Computed values

CCHCHC(a) → 2 CHC(a) over Ni(111) / RPBE//rev-vdW-DF2 (remark: not checked against measurements) / reaction energy with each species adsorbed separately: 0.37 eV
amorphous HfO2 with 6.7 OH per nm², reaction [C4H9O3P]H* + Hf(MeCp)2Me(OMe) → [C4H9O3P]Hf(MeCp)2(OMe)* + CH4 (Hf(MeCp)2Me(OMe) = methoxo(methyl)bis(methylcyclopentadienyl)hafnium) at a full inhibitor layer of butylphosphonic acid (bound by BuPO3H2 + OH* → PC4H10O3* + H2O; 3.3 per nm²), less one molecule per cell,, 1.19 nm² cell / optB88-vdW//r2SCAN+rVV10 (remark: not checked against measurements; one patch of a glass that a learned potential made) / energy of the adsorbed products relative to the separated reactants: -2.67 eV / ΔE, separated reactants → separated products: -2.37 eV
Mo(110) at a terrace loading of 0.9 I/nm², etch step *Mo + *I → MoI(g) (the Mo is an adatom, and takes I from the terrace), 1.12 nm² supercell / r2SCAN+rVV10 (remark: not checked against measurements; the open-shell product is less sure) / reaction energy to the separated products: 5.93 eV / energy to desorb the gaseous product: 5.78 eV
the reaction SiCl2I2* → SiCl2I* + I* on Si-terminated hexagonal MoSi2(10-11) / RPBE//rev-vdW-DF2 (remark: not checked against measurements; the surface itself rearranges) / reaction energy with each species adsorbed separately: -0.71 eV
α-cristobalite SiO$_2$(101) with 4.9 single Si-OH groups per nm², reaction O-SiMe3* + Hf(NEtMe)4 → O-Hf(NEtMe)3* + SiMe3(NEtMe) (inhibitor's displacement; following O-H* + SiMe3(NMe2) → O-SiMe3* + HNMe2; the grafted Si is bonded to one O of the surface), 1.63 nm² supercell / ωB97M-V//r2SCAN+rVV10 (remark: not checked against measurements; other bonds change too) / energy of reaction between isolated reactants and isolated products: -2.00 eV / product-complex energy relative to the separated reactants (products adsorbed, not yet desorbed): -1.01 eV
otherwise H-covered Si(110), reaction SiCl3* + H* → SiCl2* + HCl(g) (elimination from an adsorbed fragment; the group's Cl leaves with the other site's H, and its Si atom bonds to that site) at two bonded surface atoms (Ge-SiCl3 and Ge-H), 1.25 nm² cell / HSE06-D3(BJ)//r2SCAN+rVV10 with a ωB97M-V cluster correction (remark: not checked against measurements) / reaction energy to the separated products: 2.53 eV / reaction energy (to the adsorbed products, before desorption): 2.36 eV / energy of desorption of the volatile reaction product: 0.18 eV
*CH$_3$CCHC → *CH$_2$CCHC + *H on the Ni/Si-terminated NiSi(111) facet / RPBE//rev-vdW-DF2 (remark: not checked against measurements) / reaction energy with each species adsorbed separately: 0.41 eV
otherwise Cl-covered Ge(001)-2×1, reaction SiH2(g) → SiH2* (addition to dangling bonds; the Si atom bridges the two sites) at the two atoms of one dimer (bare Ge and bare Ge), 2.56 nm² cell / HSE06-D3(BJ)//r2SCAN+rVV10 with a ωB97M-V cluster correction (remark: not checked against measurements; a structure isn't fully relaxed) / product energy referenced to the separated reactants: -3.03 eV
Ir(CH$_3$C(O)CC(CH$_3$)O)(CO)$_2$(a) → Ir(CO)$_2$(a) + CH$_3$C(O)CC(CH$_3$)O(a) on iridium (111) / rev-vdW-DF2 (remark: this method puts whole depositions too far uphill) / reaction energy with each species adsorbed separately: 0.18 eV
H-transfer step from adsorbed CH$_2$NC(CH$_3$)NC to the Co(0001) surface, CH$_2$NC(CH$_3$)NC* → CHNC(CH$_3$)NC* + H* / RPBE//rev-vdW-DF2 (remark: not checked against measurements) / reaction energy with each species adsorbed separately: -0.25 eV
the reaction Ti(CH3)2Cp2* + H* → Ti(CH3)Cp2* + CH4* on Si-terminated C54-TiSi2(111) / RPBE//rev-vdW-DF2 (remark: this method puts whole depositions too far uphill) / reaction energy with each species adsorbed separately: -1.00 eV
reaction AlH2(Cp)* → AlH2* + (Cp)* on Al-terminated θ-CuAl2(001) / r2SCAN+rVV10//rev-vdW-DF2 (remark: this method puts whole depositions too far uphill) / reaction energy with each species adsorbed separately: 0.00 eV
0.25 ML O(hcp)/Ru(0001) in the (2×2) phase, reaction Hf(NEtMe)4 → Hf(NEtMe)3* + NEtMe* (Hf(NEtMe)4 = tetrakis(ethylmethylamido)hafnium), surface cell area 1.01 nm² / rev-vdW-DF2//r2SCAN+rVV10 (remark: not checked against measurements) / reaction energy with the products still adsorbed and the surface annealed, referenced to the separated reactants: -2.59 eV
the reaction WCl6* + H* → WCl5* + HCl* on Si-terminated tetragonal WSi2(112) / r2SCAN+rVV10//rev-vdW-DF2 (remark: this method puts whole depositions too far uphill) / reaction energy with each species adsorbed separately: 0.42 eV
W (110), bare, reaction Ta(NtBu)(NMe2)3 → C10H26N4Ta* + H* (by C-H scission; Ta(NtBu)(NMe2)3 = (tert-butylimido)tris(dimethylamido)tantalum), surface cell area 1.13 nm² / RPBE//r2SCAN+rVV10 (remark: not checked against measurements) / reaction energy with the products still adsorbed and the surface annealed, referenced to the separated reactants: -1.34 eV
H-transfer step from adsorbed CH$_2$CCH to the Cu(111) surface, CH$_2$CCH* → CH$_2$CC* + H* / rev-vdW-DF2 (remark: not checked against measurements) / reaction energy with each species adsorbed separately: 0.39 eV
elementary step SiCl$_4$* → SiCl$_3$* + Cl* on the Ru/Si-terminated (110) surface of RuSi in the CsCl structure type / r2SCAN+rVV10//rev-vdW-DF2 (remark: not checked against measurements) / reaction energy with each species adsorbed separately: -1.01 eV
the reaction Co(CH2CHCH2)(CO)3* → Co(CO)3* + CH2CHCH2* on Si-terminated CoSi2(111) / optB88-vdW//rev-vdW-DF2 (remark: this method puts whole depositions too far uphill; an adsorbed state has a lower form, perhaps behind a barrier) / reaction energy with each species adsorbed separately: -1.43 eV
*CH$_3$CCHC(CH$_3$)O → *CH$_3$CCHCCH$_3$ + *O on the Al/Ir-terminated IrAl(110) facet / optB88-vdW//rev-vdW-DF2 (remark: not checked against measurements) / reaction energy with each species adsorbed separately: -0.64 eV
SiHBr$_2$* → SiBr$_2$* + H* on the Si-terminated TaSi$_2$(10-12) surface / rev-vdW-DF2 (remark: not checked against measurements) / reaction energy with each species adsorbed separately: -0.12 eV
Re(0001) at a terrace loading of 3.8 Br/nm², etch step *ReBr2 + *Br → ReBr3(g) (the Re is an adatom, and takes Br from the terrace), 1.05 nm² supercell / r2SCAN+rVV10 (remark: not checked against measurements; other bonds change too; the open-shell product is less sure) / reaction energy to the separated products: 6.57 eV / energy to desorb the gaseous product: 5.67 eV / desorption energy of the gaseous product from its lowest adsorbed form found: 5.87 eV
reaction Ti(N(CH3)2)2Cl2* + Al(N(CH3)2)2* → Al(N(CH3)2)2Cl* + Ti(N(CH3)2)2Cl* on Al-terminated γ-TiAl(110) / optB88-vdW//rev-vdW-DF2 (remark: this method puts whole depositions too far uphill) / reaction energy with each species adsorbed separately: -0.11 eV
the reaction Al(CH2CHCH2)Cl2* → Al(CH2CHCH2)Cl* + Cl* on Al/Rh-terminated RhAl(110) / r2SCAN+rVV10//rev-vdW-DF2 (remark: this method puts whole depositions too far uphill) / reaction energy with each species adsorbed separately: -0.08 eV
PH$_3$* -> PH$_2$* + H* on PtSi(011) with Si termination, in the b < a < c setting / r2SCAN+rVV10//rev-vdW-DF2 (remark: not checked against measurements) / reaction energy with each species adsorbed separately: -1.00 eV